r2SCAN gives a dilute Co dopant in Ru7Ta (space group P-6m2) a heat of solution of Co of 0.32 eV, a heat of solution of Co at saturation of 0.32 eV and a change of volume by one atom of Co of -6.6 Å³. r2SCAN predicts that a dilute Co dopant in ordered W0.875Mo0.125 (space group R-3m) has a heat of solution of Co of 0.93 eV, a heat of solution of Co at saturation of 0.93 eV and a change of volume by one atom of Co of -3.5 Å³. r2SCAN predicts that a dilute Co dopant in Ti5HfN5 (space group C2/m) has a heat of solution of Co of 2.12 eV, a heat of solution of Co at saturation of 2.50 eV and a change of volume by one atom of Co of -1.6 Å³. r2SCAN gives a dilute Co dopant in Zr3MgN4 (space group I4/mmm) a heat of solution of Co of 0.88 eV, a heat of solution of Co at saturation of 0.88 eV and a change of volume by one atom of Co of -1.0 Å³. LDA predicts that a dilute Co dopant in Ti4CN3 (space group Pm-3m) has a heat of solution of Co of 2.63 eV, a heat of solution of Co at saturation of 2.73 eV and a change of volume by one atom of Co of 6.7 Å³. r2SCAN gives a dilute Co dopant in Nb2B3 (space group Cmcm) a heat of solution of Co of 0.42 eV, a heat of solution of Co at saturation of 0.58 eV and a change of volume by one atom of Co of 6.7 Å³. r2SCAN gives a dilute Co dopant in AlTa4C3 MAX phase a heat of solution of Co of 0.51 eV, a heat of solution of Co at saturation of 1.54 eV and a change of volume by one atom of Co of -2.0 Å³. r2SCAN predicts that a dilute Co dopant in Al2Hf6N (space group Fm-3m) has a heat of solution of Co of 0.55 eV, a heat of solution of Co at saturation of 1.41 eV and a change of volume by one atom of Co of -3.2 Å³.